Computed values

| Formula | System | Functional | Remark | Result |
|---|---|---|---|---|
| reaction Ir(EtCp)(cod)* → Ir(cyclo[CCH2CH2CHCHCH2CH2CH])(EtCp)* + H* on Ir(111) precovered with 3.7 NH per nm² | 1.61 nm² cell, cod: 1,5-cyclooctadiene | rev-vdW-DF2 | this method missed its lab check on clean surfaces' barriers; the search may have missed a lower arrangement of the layer | intrinsic activation energy of the surface step, from the adsorbed reactant 0.66 eV |
| Al(C2H5)2Cl* → Al(C2H5)2* + Cl* on Al/Ir-terminated IrAl(110) | - | r2SCAN+rVV10//rev-vdW-DF2 | the same calculation in rev-vdW-DF2 missed its lab check | intrinsic activation energy of the surface step, from the adsorbed reactant 0.19 eV; transition-state energy relative to the gas-phase reactant -2.22 eV |
| MoO2Cl2* → MoO2Cl* + Cl* on Mo(321) precovered with 10.8 H/nm² | 1.11 nm² of surface per periodic cell | rev-vdW-DF2 | this method missed its lab check on clean surfaces' barriers; a pose with a barely broken bond is lower; an adsorbed state may be short-lived; it may split as it lands; the layer rearranges into a higher form than its reference, and a lower one may exist | intrinsic activation energy of the surface step, from the adsorbed reactant 0.00 eV |
| CH3C* dissociation to CH2C* + H* at the (211) surface of rhodium | - | r2SCAN+rVV10//rev-vdW-DF2 | the same calculation in rev-vdW-DF2 missed its lab check; the slab's lower magnetic state isn't used | intrinsic activation energy of the surface step, from the adsorbed reactant 0.64 eV |
| the reaction HCHO* → HCO* + H* on Ni/Si-terminated NiSi(010) (axes b < a < c) | - | RPBE//rev-vdW-DF2 | - | intrinsic activation energy of the surface step, from the adsorbed reactant 0.99 eV; transition-state energy relative to the gas-phase reactant -0.71 eV |
| SiClN(CH3)2(a) → SiN(CH3)2(a) + Cl(a) on the Si-terminated (111) face of NiSi2 | - | optB88-vdW//rev-vdW-DF2 | the same calculation in rev-vdW-DF2 missed its lab check | intrinsic activation energy of the surface step, from the adsorbed reactant 0.51 eV |
| reaction CH2C* → CH2* + C* on Si-terminated ZrSi2(021) (axes c < a < b) | - | RPBE//rev-vdW-DF2 | - | intrinsic activation energy of the surface step, from the adsorbed reactant 1.42 eV |
| the reaction CH2OH* → CH2* + OH* on Si-terminated TaSi2(10-12) | - | rev-vdW-DF2 | this method missed its lab check | intrinsic activation energy of the surface step, from the adsorbed reactant 0.77 eV |
| *Mo(NH2)F5 → *MoF5 + *NH2 on β-Mo2N(001) (Mo/N-terminated) | - | RPBE//rev-vdW-DF2 | - | intrinsic activation energy of the surface step, from the adsorbed reactant 0.77 eV |
| bond scission of adsorbed SiF2CH3 that gives CH3* and SiF2* on Si-terminated MoSi2(112) with the tetragonal crystal structure | - | r2SCAN+rVV10//rev-vdW-DF2 | the same calculation in rev-vdW-DF2 missed its lab check; only an estimate, as no saddle converged | intrinsic activation energy of the surface step, from the adsorbed reactant 0.78 eV |
| the reaction Ru(CH3C(CH)C(CH2)CH3)(CO)3* → Ru(CO)3* + CH3C(CH)C(CH2)CH3* on Ru(0001) | - | RPBE//rev-vdW-DF2 | the top lies below the separated reactants or products | intrinsic activation energy of the surface step, from the adsorbed reactant -0.09 eV |
| dissociation of adsorbed SiClF3 into adsorbed SiF3 and Cl on Si/Ti-terminated C54 TiSi2(131) (a < b < c setting) | - | optB88-vdW//rev-vdW-DF2 | the same calculation in rev-vdW-DF2 missed its lab check | intrinsic activation energy of the surface step, from the adsorbed reactant 0.14 eV; transition-state energy relative to the gas-phase reactant -0.55 eV |
| NHN* → N2* + H* on the N-terminated ε-TaN(10-11) surface | - | r2SCAN+rVV10//rev-vdW-DF2 | the same calculation in rev-vdW-DF2 missed its lab check | intrinsic activation energy of the surface step, from the adsorbed reactant 1.42 eV |
| the reaction (Cp)* → cyclo[CCHCHCHCH]* + H* on Al/Co-terminated CoAl(110) | - | rev-vdW-DF2 | this method missed its lab check | intrinsic activation energy of the surface step, from the adsorbed reactant 0.78 eV |
| the reaction Mo(cyclo[CCHCHCHCH])* → Mo* + cyclo[CCHCHCHCH]* on Si-terminated Mo3Si(110) | - | r2SCAN+rVV10//rev-vdW-DF2 | the same calculation in rev-vdW-DF2 missed its lab check; a much lower path may exist | intrinsic activation energy of the surface step, from the adsorbed reactant 2.69 eV |
| elementary step CH3N(C)CHC* + * → CH3NC* + CHC* on Ni(111) | - | optB88-vdW//rev-vdW-DF2 | the same calculation in rev-vdW-DF2 missed its lab check | intrinsic activation energy of the surface step, from the adsorbed reactant 1.12 eV |